Computed values

## Ni5V (#65)
OFR2 results
remark: doubtful: it includes the strain energy of another functional's geometry
E_form: -0.17 eV/atom

## Sn2NaAgBr6 (#146)
HSE06 results
E_form: -0.97 eV/atom

## Ti2VC3 (P-3m1)
r²SCAN results
E_form: -0.90 eV/atom

## Na2SrPbI6 (R3)
LDA results
E_form: -1.50 eV/atom

## Ru5Ag2 (#139)
PET-MAD-S 1.6 (machine-learned potential) results
E_form: 0.24 eV/atom

## ordered Zn0.2Cd0.8Se (#160)
TM results
remark: doubtful: it includes the strain energy of another functional's geometry
E_form: -0.52 eV/atom

## In3AsSb2 (Pmm2)
AM05 results
remark: doubtful: it includes the strain energy of another functional's geometry
E_form: -0.12 eV/atom

## AgNa3Br3I (#221)
SG4 results
E_form: -1.16 eV/atom

## MgZr2Zn (P4/mmm)
SG4 results
E_form: -0.07 eV/atom

## Pt2PdCoN (#123)
GGA-PBEsol results
E_form: 0.28 eV/atom

## GeC2N4 (Pn-3m)
PET-MAD-S 1.6+D3(BJ) (machine-learned potential) results
E_form: 0.22 eV/atom

## layered lithium niobite
GGA-PBEsol results
E_form: -2.53 eV/atom

## RhIrBaP2 (#119)
LDA results
E_form: -0.99 eV/atom

## Hg8S6TeSe (#6)
MACE-MPA-0 (machine-learned potential) results
E_form: -0.14 eV/atom

## InPd7 (#225)
HSE06 results
E_form: -0.33 eV/atom

## Ga2AlMoSc2 (#12)
optB86b-vdW results
remark: doubtful: it includes the strain energy of another functional's geometry
E_form: -0.46 eV/atom

## Sn3NiBa (#107)
AM05 results
E_form: -0.53 eV/atom

## VO2At (#63)
LDA results
remark: doubtful: it includes the strain energy of another functional's geometry
E_form: -1.98 eV/atom

## TiZr2C3 (#139)
PET-OMat-S (machine-learned potential) results
E_form: -0.83 eV/atom

## InIr2Sc3 (#123)
GGA-PBEsol results
E_form: -0.85 eV/atom

## Al3Ga2InN6 (#156)
LDA results
E_form: -1.12 eV/atom

## Sn4VTa3 (#38)
r²SCAN results
E_form: 0.07 eV/atom

## HgCd2LaSi (#107)
optB86b-vdW results
remark: doubtful: it includes the strain energy of another functional's geometry
E_form: -0.35 eV/atom

## Cd7S6Se (#160)
PET-OMAD-S+D3(BJ) (machine-learned potential) results
E_form: -0.64 eV/atom

## MgCdS2 (Pmmn)
HSE06 results
remark: doubtful: it includes the strain energy of another functional's geometry
E_form: -1.07 eV/atom

## TiInNaF6 (#149)
GGA-PBEsol results
E_form: -2.92 eV/atom

## PtZrHfN (#187)
r²SCAN results
E_form: -1.32 eV/atom

## Pb2Mg2S3Se (#160)
GGA-PBEsol results
E_form: -0.80 eV/atom

## SnGaRh6Ca2Ge2 (#187)
rev-vdW-DF2 results
E_form: -0.61 eV/atom

## NiNbSi (#129)
SCAN results
E_form: -0.72 eV/atom

## ScTlS2 (#194)
GGA-PBEsol results
E_form: -1.42 eV/atom

## V4Ta2C3 (#156)
r2SCAN+SOC results
E_form: -0.59 eV/atom